a-InGaZnO4 (low density, 4.75 g/cc), Ga atom (bonded to 5 O; 3.29 Å from the defect) at interstitial H (charge +1; as a hydroxyl; nearest metals Zn at 2.6 Å, In at 2.6 Å, In at 2.7 Å, Ga at 3.3 Å and Ga at 3.6 Å) by r2SCAN (remark: not checked against measurements; a learned potential made the glass; includes a lasting rearrangement of the glass; without the cell's charged background, about 0.2 eV higher per unit of positive charge; with the core hole its sign may differ) => initial-state Ga 1s binding-energy shift (relative to its element's mean in the defect-free film) -0.07 eV, initial-state Ga 1s binding-energy shift (relative to the same atom without the defect) 0.08 eV
amorphous Ga2O3, Ga atom (bonded to 4 O; 3.98 Å from the defect) at an O vacancy (charge 0; the missing O was bonded to 3 Ga; nearest metals Ga at 1.5 Å, Ga at 1.7 Å, Ga at 2.2 Å, Ga at 3.3 Å and Ga at 3.5 Å) by r2SCAN (remark: not checked against measurements; a learned potential made the glass; with the core hole its sign may differ) => initial-state Ga 1s binding-energy shift (relative to its element's mean in the defect-free film) 0.04 eV, initial-state Ga 1s binding-energy shift (relative to the same atom without the defect) 0.10 eV